Computed values

Formula	Symmetry	Theory	Result
rhombohedral Ba2RhPd	R-3m	DFT (r2SCAN)	mean atomic volume 38 Å³ per atom
orthorhombic SmInO3	Pnma	DFT (r2SCAN)	shear modulus G 65 GPa; elastic modulus (E) 173 GPa